Simulation summary

[DFT (PBEsol)] LaPt2Si2 (Cmme), In substituting for Si (5-fold site), 1 in 12: density of states within about 0.4 eV of the Fermi energy = 0.480 states/eV per atom
[DFT (PBEsol)] FeSc3Y3SbP (Pm): density of states within about 0.4 eV of the Fermi energy = 0.998 states/eV per atom, energy relative to the composition-weighted average of Y3Sc3FeSb2 and Y3Sc3FeP2 in their Amm2 forms = 7.997 meV atom⁻¹
[DFT-LDA] CuCo (P4/mmm): density of states within about 0.4 eV of the Fermi energy = 1.081 states/eV per atom, spin polarisation in the vicinity of the Fermi level = -64.22 %, modulus of rigidity (Hill average) = 72.18 GPa, E_Hill = 195.2 GPa, largest local magnetic moment (spin contribution) = 1.513 Bohr magnetons, VRH Poisson's ratio = 0.352
[DFT (PBE)] SnSi4Ge5 (Cm): density of states within about 0.4 eV of the Fermi energy = 0.061 states/eV per atom
[r2SCAN meta-GGA] Si2GeC (P-4m2): density of states within about 0.4 eV of the Fermi energy = 0.117 states/eV per atom
[r2SCAN meta-GGA] Al4TaTi (Amm2), Zr-on-Ti substitution, with 25% zirconium: density of states within about 0.4 eV of the Fermi energy = 0.384 states/eV per atom
[r2SCAN meta-GGA] PdPtTe2Se2 (Pm): density of states within about 0.4 eV of the Fermi energy = 0.359 states/eV per atom
[DFT (PBE)] beta-tin Si (I41/amd), neutral H interstitial, 32-atom cell (remark: doubtful: the k-mesh, or the interpolation on it, may be too coarse): density of states within about 0.4 eV of the Fermi energy = 0.384 states/eV per atom
[DFT (PBE)] HfTa2C3 (P-3m1), neutral Ta-on-Hf antisite, 24-atom cell: density of states within about 0.4 eV of the Fermi energy = 0.304 states/eV per atom
[DFT (PBE)] NiAs-type scandium monotelluride (P6_3/mmc), S-on-Te substitution, +1% equibiaxial strain parallel to (0001), S doping level 25%: density of states within about 0.4 eV of the Fermi energy = 0.762 states/eV per atom
[DFT (PBEsol)] Cr3TaCN3 (P3m1): density of states within about 0.4 eV of the Fermi energy = 0.498 states/eV per atom
[DFT (PBE)] MoGaAs (Fmm2), Sb substituting for As, under +0.8% of biaxial strain in the (110) plane, 20% Sb: density of states within about 0.4 eV of the Fermi energy = 0.270 states/eV per atom
[r²SCAN+rVV10] Ni2B (I4/mcm), N substituting for B, 1 in 8: density of states within about 0.4 eV of the Fermi energy = 0.624 states/eV per atom
[r2SCAN meta-GGA] C54 titanium digermanide, neutral interstitial O atom, 36-atom simulation cell: density of states within about 0.4 eV of the Fermi energy = 0.365 states/eV per atom
[PBE+D3(BJ)] TiHfSSe3 (P3m1), Cl-on-Se substitution (site 3 of 3), sublattice concentration 1/12: density of states within about 0.4 eV of the Fermi energy = 0.264 states/eV per atom
[DFT-LDA] Nb2ZrHfO8 (I-42m) (remark: doubtful): density of states within about 0.4 eV of the Fermi energy = 0.509 states/eV per atom
[DFT (PBEsol)] Heusler InMnNi2, neutral vacant In site, 32-atom simulation cell: density of states within about 0.4 eV of the Fermi energy = 0.714 states/eV per atom, spin polarisation in the vicinity of the Fermi level = -26.67 %, total spin magnetic moment of the cell = 33.58 Bohr magnetons, largest local magnetic moment (spin contribution) = 3.601 Bohr magnetons
[DFT-LDA] TaWS4 (P-6m2), Sb substituting for W, 1 in 4: density of states within about 0.4 eV of the Fermi energy = 0.444 states/eV per atom
[r2SCAN meta-GGA] NbHf3C4 (R-3m), neutral vacant Hf site (site 2 of 2), 32-atom simulation cell: density of states within about 0.4 eV of the Fermi energy = 0.268 states/eV per atom
[rev-vdW-DF2] Al2Hf4CN (P-3m1), neutral vacant Hf site (next to 3 N), 32-atom simulation cell: density of states within about 0.4 eV of the Fermi energy = 0.327 states/eV per atom
[DFT (PBEsol)] Co3PtSi4 (Amm2): density of states within about 0.4 eV of the Fermi energy = 0.566 states/eV per atom, spin polarisation in the vicinity of the Fermi level = -20.71 %, largest local magnetic moment (spin contribution) = 0.453 Bohr magnetons
[DFT (PBE)] Ta2TiC3 (C2/m), N substituting for C (next to 6 Ta), under -0.75% of biaxial strain in the (11-20) plane ({110} on the underlying cubic axes), 1 in 12: density of states within about 0.4 eV of the Fermi energy = 0.322 states/eV per atom
[DFT (PBEsol)] TaNbN2 (Pmm2), C substituting for N (next to 4 Nb and 2 Ta), 25% C: density of states within about 0.4 eV of the Fermi energy = 0.335 states/eV per atom
[DFT-LDA] Pd2Se3S (P2_1), I-on-S substitution, sublattice concentration 1/4: density of states within about 0.4 eV of the Fermi energy = 0.370 states/eV per atom